First-principles data

Q: What does r2SCAN-L give for a nanosheet of Sn2SeTe?
A: The ionization energy is 4.15 eV.